DFT results

Compound & Space group & System & Functional & Remark & Result \\
\hline
ordered Ta$_{0.5}$Nb$_{0.5}$OBr$_{2}$I & Cm & +0.8% axial strain in the [001] direction & r²SCAN+rVV10 & - & energy relative to the unstrained cell 0.103 meV/atom; uniaxial stress, positive in tension 0.153 GPa \\
Ga5AlP4As2 & P3m1 & +2% uniaxial strain along [11-20], other dimensions held & WC & - & energy relative to the unstrained cell 3.500 meV/atom; uniaxial stress, positive in tension 2.607 GPa \\
ilmenite LN & - & shear strain of +1.5% between the [1$\bar{1}$00] and [11$\bar{2}$0] directions & PET-OMat-S (machine-learned potential) & - & energy relative to the unstrained cell 0.405 meV/atom; shear stress 0.745 GPa \\
RbScGeCl6 & P312 & -0.75% biaxial strain parallel to (10-10) & r²SCAN+rVV10 & - & energy relative to the unstrained cell 0.157 meV/atom; mean in-plane stress, positive in tension -0.113 GPa \\
silver cadmium aluminum telluride AgCd$_{2}$AlTe$_{4}$ & I$\bar{4}$2m & (001)-plane biaxial strain: +3%, cell clamped out of plane & r²SCAN & - & energy relative to the unstrained cell 15.87 meV/atom; mean in-plane stress, positive in tension 2.404 GPa \\
LiSi$_{2}$P$_{3}$ & Imm2 & shear strain of +1.5% between the [001] and [100] directions & PBEsol & - & energy relative to the unstrained cell 0.391 meV/atom; shear stress 0.500 GPa \\
Zr-Rh-Li compound ZrRh$_{2}$Li & P4/mmm & shear strain of +1.2% between the [110] and [001] directions & MACE-MPA-0 (machine-learned potential) & - & energy relative to the unstrained cell 0.485 meV/atom; shear stress 0.839 GPa \\
Al$_{6}$PAs$_{2}$Sb$_{3}$ & P3m1 & -0.75% isotropic strain within the (0001) plane & PBEsol & - & energy relative to the unstrained cell 1.280 meV/atom; mean in-plane stress, positive in tension -1.040 GPa \\
rocksalt calcium selenide & Fm$\bar{3}$m & +1.5% strain along [111], no Poisson relaxation & r²SCAN & - & energy relative to the unstrained cell 1.544 meV/atom; uniaxial stress, positive in tension 1.354 GPa \\
Zr2GaSb3 & P-4m2 & +2.4% shear strain between [100] and [001] & SevenNet-0 (machine-learned potential) & - & energy relative to the unstrained cell 0.412 meV/atom; shear stress 0.309 GPa \\
barium titanium niobium oxide BaTiNb$_{2}$O$_{8}$ & P$\bar{3}$m1 & -3% axial strain in the [11$\bar{2}$0] direction & PBEsol & - & energy relative to the unstrained cell 3.893 meV/atom; uniaxial stress, positive in tension -2.445 GPa \\
anticotunnite lithium sulphide & - & -1.5% isotropic strain within the (100) plane & r²SCAN+D3(BJ) & - & energy relative to the unstrained cell 2.348 meV/atom; mean in-plane stress, positive in tension -1.860 GPa \\
Cs2PbCl2At2 & I4/mmm & +2% uniaxial strain along [110], other dimensions held & r²SCAN & - & energy relative to the unstrained cell 1.643 meV/atom; uniaxial stress, positive in tension 0.562 GPa \\
ordered In$_{0.25}$Ga$_{0.5}$Al$_{0.25}$Sb & Amm2 & -3% isotropic strain within the (100) plane & PBEsol & - & energy relative to the unstrained cell 17.13 meV/atom; mean in-plane stress, positive in tension -3.062 GPa \\
CdBeSi$_{2}$As$_{4}$ & I$\bar{4}$ & -2.25% strain along [001], no Poisson relaxation & PBEsol & - & energy relative to the unstrained cell 3.823 meV/atom; uniaxial stress, positive in tension -2.596 GPa \\
fluorite-type PtAl2 & Fm-3m & -3.6% uniaxial strain along [001], other dimensions held & MEAM (force field) & - & energy relative to the unstrained cell 7.878 meV/atom; uniaxial stress, positive in tension -4.533 GPa \\
GaAl$_{2}$Ag$_{3}$Sc$_{3}$Li$_{3}$ & Imm2 & -1% isotropic strain within the (001) plane & r²SCAN+D3(BJ)-ATM & - & energy relative to the unstrained cell 1.223 meV/atom; mean in-plane stress, positive in tension -1.196 GPa \\
ordered Ba$_{0.75}$Sr$_{0.25}$C$_{2}$ & C2 & shear strain of +5.4% between the [100] and [010] directions & r²SCAN & - & energy relative to the unstrained cell 5.815 meV/atom; shear stress 1.520 GPa \\
GaO & Imm2 & -0.5% uniaxial strain along [010] & PBEsol & - & energy relative to the unstrained cell 0.111 meV/atom; uniaxial stress, positive in tension -0.462 GPa \\
CaTiF6 & Fm-3m & +2% uniaxial strain along [110] & PBEsol & - & energy relative to the unstrained cell 0.759 meV/atom; uniaxial stress, positive in tension 0.715 GPa \\
rubidium sodium indium fluoride Rb$_{2}$NaInF$_{6}$ & I4/m & +3.6% isotropic strain within the (110) plane & PET-MAD-S 1.6 (machine-learned potential) & doubtful & energy relative to the unstrained cell 10.49 meV/atom; mean in-plane stress, positive in tension 2.567 GPa \\
barium yttrium oxide Ba$_{2}$Y$_{2}$O$_{5}$ & C2/m & -4.5% strain along [100], no Poisson relaxation & MACE-MPA-0 (machine-learned potential) & - & energy relative to the unstrained cell 17.68 meV/atom; uniaxial stress, positive in tension -7.304 GPa \\
Ti-Rh-Pt-Ga compound Ti$_{2}$RhPtGa$_{2}$ & P$\bar{6}$m2 & +0.8% isotropic strain within the (0001) plane & SevenNet-l3i5 (machine-learned potential) & - & energy relative to the unstrained cell 1.675 meV/atom; mean in-plane stress, positive in tension 2.168 GPa \\
SnSi3 & R-3m & +3% biaxial strain in the (0001) plane & PBEsol & - & energy relative to the unstrained cell 20.51 meV/atom; mean in-plane stress, positive in tension 4.439 GPa \\